ordered GeS0.5Te0.5 [R3m, no. 160]
functional: rev-vdW-DF2
lattice parameter a: 4.016 Å
lattice parameter c: 20.49 Å